First-principles data

[r2SCAN+rVV10] KAgNpBr6 (P-31c): hole mass (in the ab plane) = 5.6 m_e
[DFT (r2SCAN)] Hg2TcF6 (P-1): hole mass (at 8° from [111]) = 1.8 m_e, hole mass (at 19° from a) = 8.8 m_e
[r2SCAN+rVV10] MgCdGe2As4 (I-4): hole mass (in the ab plane) = 0.46 m_e, hole mass (along c) = 0.24 m_e
[DFT (r2SCAN)] TlCoCrSe3 (P21/m): hole mass (along a) = 0.37 m_e, hole mass (along b) = 1.0 m_e, hole mass (normal to the ab plane) = 23 m_e
[DFT (r2SCAN)] RuP3O9 (P-1): hole mass (along a) = 4.8 m_e
[DFT (r2SCAN)] LiCd2IO6 (R-3): hole mass (in the ab plane) = 2.6 m_e, hole mass (along c) = 3.1 m_e
[r2SCAN+rVV10] Hg11Ga4P4Cl16 (C2/m): hole mass (along b) = 2.7 m_e, hole mass (along a) = 8.4 m_e
[DFT (r2SCAN)] Sr2GaNbO6 (C2/m): hole mass (along b) = 1.4 m_e, hole mass (along c) = 1.5 m_e, hole mass (normal to the bc plane) = 4.9 m_e
[DFT (r2SCAN)] Rb3Sc(AsO4)2 (P-3m1): hole mass (in the ab plane) = 6.8 m_e, hole mass (along c) = 3.1 m_e
[DFT (r2SCAN)] beta-BaCu2S2: hole mass (in the ab plane) = 1.2 m_e, hole mass (along c) = 3.9 m_e
[r2SCAN+rVV10] C24H20BRb (I-42m): hole mass (in the ab plane) = 17 m_e, hole mass (along c) = 12 m_e
[r2SCAN+rVV10] Ba2PaAs3 (C2/m): hole mass (along [10−1]) = 0.71 m_e, hole mass (along [101]) = 2.4 m_e, hole mass (along b) = 3.1 m_e
[DFT (r2SCAN)] NaPtIrO4 (Imma): hole mass (along b) = 1.7 m_e, hole mass (along c) = 2.0 m_e, hole mass (along a) = 3.6 m_e
[r2SCAN+rVV10] BaYbI4 (P2/m): hole mass (along b) = 48 m_e
[r2SCAN+rVV10] GaSe (C2/m): hole mass (at 5° from a) = 0.35 m_e, hole mass (along b) = 1.6 m_e, hole mass (at 5° from the normal to the ab plane) = 4.8 m_e [observed: GaSe (phase not stated): hole mass 0.8 m_e (in the basal plane)]
[DFT (r2SCAN)] LaAs2 (Cc): hole mass (at 7° from c) = 0.83 m_e, hole mass (along b) = 0.85 m_e, hole mass (at 7° from the normal to the bc plane) = 1.4 m_e
[r2SCAN+U] ZnV2O4 (P1): hole mass (at 6° from the normal to the bc plane) = 5.7 m_e, hole mass (at 6° from b) = 15 m_e
[r2SCAN+rVV10] ZrOF2 (Pca21): hole mass (along a) = 1.8 m_e, hole mass (along c) = 1.9 m_e
[r2SCAN+rVV10] C5H5N5O5 (C2/c): hole mass (along b) = 7.1 m_e, hole mass (at 16° from the normal to the ab plane) = 25 m_e
[DFT (r2SCAN)] Ra2SrSc2O6 (I4/mmm): hole mass (in the ab plane) = 0.97 m_e
[r2SCAN+rVV10] FrAu3Se2 (P-3m1): hole mass (in the ab plane) = 0.57 m_e, hole mass (along c) = 1.3 m_e
[DFT (r2SCAN)] Mg2GeS4 (I-42m): hole mass (in the ab plane) = 2.0 m_e, hole mass (along c) = 5.7 m_e
[DFT (r2SCAN)] Ca7CuPt2O12 (C2): hole mass (along b) = 3.0 m_e, hole mass (at 43° from the normal to the ab plane) = 3.9 m_e, hole mass (at 43° from a) = 4.8 m_e
[DFT (r2SCAN)] In3Ga2F9 (R-3c): hole mass (in the ab plane) = 4.4 m_e, hole mass (along c) = 11 m_e